DFT results

| compound | space group | system | theory | result |
|---|---|---|---|---|
| GeSiO4 | I41md | -1% uniaxial strain along [110] | DFT-PBEsol | E$_{strained}$ − E$_{unstrained}$ 0.606 meV atom⁻¹; uniaxial tensile stress (negative in compression) -2.238 GPa |
| 15R-SZn | - | +3.6% [11-20] uniaxial strain, lateral dimensions fixed | Stillinger-Weber (force field) | E$_{strained}$ − E$_{unstrained}$ 8.266 meV atom⁻¹; uniaxial tensile stress (negative in compression) 3.893 GPa |
| F$_{2}$Hg | No. 62 | +1% uniaxial deformation along [100] | PET-OMAD-S+D3(BJ) (machine-learned potential) | E$_{strained}$ − E$_{unstrained}$ 0.248 meV atom⁻¹; uniaxial tensile stress (negative in compression) 0.618 GPa |
| AlBaCuSi$_{2}$ | No. 119 | +1.6% uniaxial deformation along [001] | SevenNet-l3i5 (machine-learned potential) | E$_{strained}$ − E$_{unstrained}$ 0.947 meV atom⁻¹; uniaxial tensile stress (negative in compression) 0.945 GPa |
| As$_{4}$OS$_{3}$ | No. 1 | -1.5% (001) biaxial strain | rVV10 | E$_{strained}$ − E$_{unstrained}$ 2.643 meV atom⁻¹; mean in-plane stress (negative in compression) -1.265 GPa |
| As$_{2}$BiCd$_{2}$SbSn$_{2}$ | No. 5 | +2.4% [100] uniaxial strain, lateral dimensions fixed | DFT-PBEsol | E$_{strained}$ − E$_{unstrained}$ 3.627 meV atom⁻¹; uniaxial tensile stress (negative in compression) 1.520 GPa |
| PbSi4C | Imm2 | -3.6% uniaxial strain along [010] | PET-OMat-S (machine-learned potential) | E$_{strained}$ − E$_{unstrained}$ 9.297 meV atom⁻¹; uniaxial tensile stress (negative in compression) -4.316 GPa |
| Al$_{3}$GaP$_{3}$Sb | No. 8 | -3% uniaxial deformation along [010] | GFN1-xTB (tight binding) | E$_{strained}$ − E$_{unstrained}$ 6.461 meV atom⁻¹; uniaxial tensile stress (negative in compression) -3.155 GPa |